Simulation summary

Formula & Symmetry & System & Method & Paramagnetic DFT+DMFT gap [eV] & Largest persistent on-site moment along one axis in the paramagnetic DMFT solution [μB] & Largest instantaneous local magnetic moment along one axis from DMFT [μB] \\
\hline
Cr2SeS2 & C2/c & double counting: following, kelvin: 600 & PBEsol+DMFT at 600 K, paramagnetic & 0.6 & 3.1 & 3.32 \\
AlCr2SeCl7 & Cm & double counting: following, kelvin: 600 & PBEsol+DMFT at 600 K, paramagnetic & 1.9 & 3.1 & 3.30 \\